Computed values

Task: estimate the HSE06 result for CaAu(BF$_{4}$)F$_{6}$ in #148.
Answer: calculated VBM–CBM gap 4.22 eV

Task: estimate the HSE06 result for Cd$_{5}$Sn$_{3}$Ge$_{2}$N$_{10}$ in #82.
Answer: calculated VBM–CBM gap 1.07 eV

Q: What does r2SCAN give for Mo$_{3}$Au$_{2}$Si$_{6}$ in #71?
A: The calculated VBM–CBM gap is 0.00 eV.

Q: What does HSEsol give for Zn$_{2}$Al$_{2}$Te$_{5}$ in #4?
A: The calculated VBM–CBM gap is 2.37 eV.

Q: What does PBEsol give for WMo$_{3}$N$_{4}$ in #186?
A: The calculated VBM–CBM gap is 0.00 eV.

Task: estimate the HSE06 result for MgAl$_{6}$SiAs$_{8}$ in #113.
Answer: calculated VBM–CBM gap 2.03 eV

Task: estimate the r2SCAN result for YTc$_{2}$ in #227.
Answer: calculated VBM–CBM gap 0.00 eV

Task: estimate the HSE06 result for BaSr$_{2}$Ge$_{4}$Se in #140.
Answer: calculated VBM–CBM gap 0.88 eV

Q: What does HSE06 give for K$_{2}$PtTe$_{2}$ in #71?
A: The calculated VBM–CBM gap is 1.50 eV.

Task: estimate the HSE06 result for CaMnSiO$_{5}$ in #15.
Answer: calculated VBM–CBM gap 3.25 eV

Q: What does G0W0 with spin-orbit coupling give for Ca$_{4}$MgTe$_{2}$Se$_{3}$ in #44?
A: The calculated VBM–CBM gap is 3.06 eV.

Task: estimate the DD-RSH-CAM with spin-orbit coupling result for Rb$_{4}$Sr$_{2}$ZrNbO$_{7}$N in #1.
Answer: calculated VBM–CBM gap 5.60 eV

Task: estimate the HSE06 result for AcMgFe7Sc15S32 in R3m.
Answer: calculated VBM–CBM gap 1.98 eV

Task: estimate the r2SCAN result for Ga$_{4}$As$_{2}$O$_{9}$ in #118.
Answer: calculated VBM–CBM gap 3.60 eV

Q: What does HSE06 give for TlTaO$_{3}$ in #99?
A: The calculated VBM–CBM gap is 1.64 eV.

Task: estimate the HSE06 result for Cu$_{4}$Si$_{4}$As$_{4}$SeS$_{3}$ in #8.
Answer: calculated VBM–CBM gap 1.23 eV

Q: What does r2SCAN give for Na$_{2}$NbSbO$_{6}$ in #148?
A: The calculated VBM–CBM gap is 3.90 eV.

Task: estimate the HSE06 with spin-orbit coupling result for KNaBi$_{2}$Te$_{4}$ in #166.
Answer: calculated VBM–CBM gap 0.76 eV

Q: What does HSE06 give for BeGeP$_{2}$ in #33?
A: The calculated VBM–CBM gap is 1.45 eV.

Task: estimate the HSE06 result for CsGaH$_{3}$ in #164.
Answer: calculated VBM–CBM gap 3.10 eV

Q: What does r2SCAN give for NaDyTi2O6 in Pmn21 (remark: 4f levels left out)?
A: The calculated VBM–CBM gap is 2.90 eV.

Q: What does r2SCAN give for Ca$_{2}$In$_{2}$O$_{5}$ in #9?
A: The calculated VBM–CBM gap is 1.93 eV.

Q: What does HSE06 give for Ba$_{2}$Al(PO$_{4}$)$_{2}$(OH) in #11?
A: The calculated VBM–CBM gap is 7.07 eV.

Task: estimate the r2SCAN result for Pb$_{16}$HTe$_{16}$ in #107 (nonmagnetic calculation).
Answer: calculated VBM–CBM gap 0.00 eV